DFT results

rev-vdW-DF2 predicts that the reaction Ru(CO)5* → Ru(CO)4* + CO* on Ru(0001) precovered with 7.5 CO per nm² (1.59 nm² cell) (remark: this method missed its lab check on clean surfaces' barriers; a ligand is bound by another atom than usual; an adsorbed state may be short-lived; the saddle has no imaginary mode on a rigid slab) has an ETS − EIS, with the adsorbed reactant as initial state of 0.31 eV.